First-principles data

oxygen interstitial near the heterointerface of an amorphous Hf0.5Zr0.5O2 film on amorphous SiO2, amorphous Hf0.5Zr0.5O2 layer, 5.8 Å away from interface 2, bonded to 2 oxygen when the charge is +2, and to 1 hafnium and 2 zirconium when it is -2 by TASK (remark: one site in one model; a metastable level in HSE06; the glass itself may hold the carrier; the defect moves or rebonds away from this site; not converged with the cell's size; its depth differs with its charge; the same calculation in HSE06 missed its lab check) -> ε(-1/-2) − E_VBM, a-Hf0.5Zr0.5O2 0.53 eV